Computed values

According to RPBE on r2SCAN geometries, Y migration by the vacancy mechanism in NbN in P-6m2 (on Nb's site, paired with a vacancy of Nb) (remark: the same calculation in r2SCAN missed its lab check) has an activation energy of diffusion at a fixed vacancy concentration of 2.21 eV.
According to RPBE on r2SCAN geometries, Li diffusion via vacancies in hexagonal NbB2 in P6/mmm (on Nb's site, paired with a vacancy of Nb) (remark: the same calculation in r2SCAN missed its lab check) has an activation energy of diffusion at a fixed vacancy concentration of 5.71 eV.
At the PBEsol on r2SCAN geometries level, Rh migration by the vacancy mechanism in TiN in Fm-3m (on Ti's site, paired with a vacancy of Ti) (remark: the same calculation in r2SCAN missed its lab check) shows an activation energy of diffusion at a fixed vacancy concentration of 2.66 eV.
According to PBEsol on r2SCAN geometries, Sc diffusion via vacancies in cubic RhAl in Pm-3m (on Al's site, paired with a vacancy of Al) (remark: the same calculation in r2SCAN missed its lab check) has an activation energy of diffusion at a fixed vacancy concentration of 2.19 eV.
According to RPBE on r2SCAN geometries, Mo migration by the vacancy mechanism in TiSi2 in Cmcm (on Ti's site, paired with a vacancy of Ti, axes a < c < b) (remark: the same calculation in r2SCAN missed its lab check) has an activation energy of diffusion at a fixed vacancy concentration of 4.67 eV.
At the RPBE on r2SCAN geometries level, Mn diffusion via vacancies in trigonal Ni2Al3 in P-3m1 (on Al's site, paired with a vacancy of Al) (remark: the same calculation in r2SCAN missed its lab check; an upper bound) shows an activation energy of diffusion at a fixed vacancy concentration of 0.62 eV.
According to PBEsol on r2SCAN geometries, Pd diffusion via vacancies in orthorhombic RhSi in Pnma (on Si's site, paired with a vacancy of Si, axes b < a < c) (remark: the same calculation in r2SCAN missed its lab check) has an activation energy of diffusion at a fixed vacancy concentration of 0.27 eV.
According to r²SCAN, Mn diffusion via vacancies in cubic Mo3Si in Pm-3n (on Mo's site, paired with a vacancy of Mo) (remark: this method missed its lab check; an upper bound) has an activation energy of diffusion at a fixed vacancy concentration of 2.55 eV.
At the PBEsol on r2SCAN geometries level, In migration by the vacancy mechanism in RuSi in Pm-3m (on Ru's site, paired with a vacancy of Ru) (remark: the same calculation in r2SCAN missed its lab check; may not be converged with the cell's size) shows an activation energy of diffusion at a fixed vacancy concentration of 3.17 eV.
At the RPBE on r2SCAN geometries level, Sb diffusion via vacancies in hexagonal V2AlC in P63/mmc (on Al's site, paired with a vacancy of Al) (remark: the same calculation in r2SCAN missed its lab check) shows an activation energy of diffusion at a fixed vacancy concentration of 0.32 eV.
At the optB86b-vdW on r2SCAN geometries level, Ir diffusion via vacancies in orthorhombic NiSi in Pnma (on Ni's site, paired with a vacancy of Ni, axes b < a < c) (remark: the same calculation in r2SCAN missed its lab check) shows an activation energy of diffusion at a fixed vacancy concentration of 2.69 eV.
At the optB86b-vdW on r2SCAN geometries level, Zn migration by the vacancy mechanism in TiB2 in P6/mmm (on Ti's site, paired with a vacancy of Ti) (remark: the same calculation in r2SCAN missed its lab check; may not be converged with the cell's size; an upper bound) shows an activation energy of diffusion at a fixed vacancy concentration of 5.09 eV.
According to RPBE on r2SCAN geometries, Rh diffusion via vacancies in cubic CoSi2 in Fm-3m (on Co's site, paired with a vacancy of Co) (remark: the same calculation in r2SCAN missed its lab check; an upper bound) has an activation energy of diffusion at a fixed vacancy concentration of 2.20 eV.
According to RPBE on r2SCAN geometries, Be diffusion via vacancies in trigonal Ta2C in P-3m1 (on Ta's site, paired with a vacancy of Ta) (remark: the same calculation in r2SCAN missed its lab check) has an activation energy of diffusion at a fixed vacancy concentration of 2.24 eV.
According to r²SCAN, Sc diffusion via vacancies in tetragonal Ti2N in P42/mnm (on Ti's site, paired with a vacancy of Ti) (remark: this method missed its lab check) has an activation energy of diffusion at a fixed vacancy concentration of 2.33 eV.
At the optB86b-vdW on r2SCAN geometries level, Mn diffusion via vacancies in trigonal Nb2N in P-31m (on Nb's site, paired with a vacancy of Nb) (remark: the same calculation in r2SCAN missed its lab check) shows an activation energy of diffusion at a fixed vacancy concentration of 2.33 eV.
At the optB86b-vdW on r2SCAN geometries level, Hf migration by the vacancy mechanism in NiSi2 in Fm-3m (on Ni's site, paired with a vacancy of Ni) (remark: the same calculation in r2SCAN missed its lab check) shows an activation energy of diffusion at a fixed vacancy concentration of 1.49 eV.
At the optB86b-vdW on r2SCAN geometries level, Co diffusion via vacancies in hexagonal HfB2 in P6/mmm (on Hf's site, paired with a vacancy of Hf) (remark: the same calculation in r2SCAN missed its lab check; may not be converged with the cell's size; an upper bound) shows an activation energy of diffusion at a fixed vacancy concentration of 4.58 eV.
At the optB86b-vdW on r2SCAN geometries level, Ta diffusion via vacancies in hexagonal NbSi2 in P6222 (on Nb's site, paired with a vacancy of Nb) (remark: the same calculation in r2SCAN missed its lab check; an upper bound) shows an activation energy of diffusion at a fixed vacancy concentration of 4.84 eV.
At the r²SCAN level, Sb migration by the vacancy mechanism in TaN in P-6m2 (on N's site, paired with a vacancy of N) (remark: this method missed its lab check; a structure wasn't relaxed in its final electronic state) shows an activation energy of diffusion at a fixed vacancy concentration of 4.17 eV.
At the RPBE on r2SCAN geometries level, Sc diffusion via vacancies in cubic OsAl in Pm-3m (on Al's site, paired with a vacancy of Al) (remark: the same calculation in r2SCAN missed its lab check; an upper bound) shows an activation energy of diffusion at a fixed vacancy concentration of 3.54 eV.
At the PBEsol on r2SCAN geometries level, Au migration by the vacancy mechanism in RuAl in Pm-3m (starting from Au on Al's site and a vacancy of Al, whose lowest pair has Au moved to Ru's site) (remark: the same calculation in r2SCAN missed its lab check; a structure wasn't relaxed in its final electronic state; the lowest pair isn't fully relaxed; a lower, disordered structure isn't counted; an upper bound; the vacancy wasn't relaxed in its final electronic state) shows an activation energy of diffusion at a fixed vacancy concentration of 3.13 eV.
According to PBEsol on r2SCAN geometries, Hf migration by the vacancy mechanism in Ti2CN in I41/amd (an ordered alloy, on Ti's site, paired with a vacancy of Ti) (remark: the same calculation in r2SCAN missed its lab check) has an activation energy of diffusion at a fixed vacancy concentration of 4.65 eV.
According to optB86b-vdW on r2SCAN geometries, Mo migration by the vacancy mechanism in Ni3Si in Pm-3m (on Ni's site, paired with a vacancy of Ni) (remark: the same calculation in r2SCAN missed its lab check; an upper bound) has an activation energy of diffusion at a fixed vacancy concentration of 0.71 eV.
According to RPBE on r2SCAN geometries, Re diffusion via vacancies in hexagonal Ti2AlC in P63/mmc (on Al's site, paired with a vacancy of Al) (remark: the same calculation in r2SCAN missed its lab check) has an activation energy of diffusion at a fixed vacancy concentration of 0.56 eV.
At the RPBE on r2SCAN geometries level, Mn migration by the vacancy mechanism in Nb4N3 in I4/mmm (on Nb's site, paired with a vacancy of Nb) (remark: the same calculation in r2SCAN missed its lab check) shows an activation energy of diffusion at a fixed vacancy concentration of 3.04 eV.
According to r²SCAN, Cd diffusion via vacancies in tetragonal NbAl3 in I4/mmm (on Al's site, paired with a vacancy of Al) (remark: this method missed its lab check) has an activation energy of diffusion at a fixed vacancy concentration of 1.10 eV.
At the r²SCAN level, In diffusion via vacancies in cubic HfN in Fm-3m (on N's site, paired with a vacancy of N) (remark: this method missed its lab check) shows an activation energy of diffusion at a fixed vacancy concentration of 2.80 eV.
At the r²SCAN level, K diffusion via vacancies in cubic TiC in Fm-3m (on Ti's site, paired with a vacancy of Ti) (remark: this method missed its lab check; an upper bound; a lower path may be missing) shows an activation energy of diffusion at a fixed vacancy concentration of 0.34 eV.
At the RPBE on r2SCAN geometries level, K migration by the vacancy mechanism in ScAl in Pm-3m (on Al's site, paired with a vacancy of Al) (remark: the same calculation in r2SCAN missed its lab check; the whole cell distorts, so it may depend on the cell's size) shows an activation energy of diffusion at a fixed vacancy concentration of 2.07 eV.
According to PBEsol on r2SCAN geometries, Cr diffusion via vacancies in hexagonal Pd2Si in P-62m (on Pd's site, paired with a vacancy of Pd) (remark: the same calculation in r2SCAN missed its lab check) has an activation energy of diffusion at a fixed vacancy concentration of 1.25 eV.
According to RPBE on r2SCAN geometries, Pd diffusion via vacancies in cubic IrAl in Pm-3m (on Ir's site, paired with a vacancy of Ir) (remark: the same calculation in r2SCAN missed its lab check; an upper bound) has an activation energy of diffusion at a fixed vacancy concentration of 4.32 eV.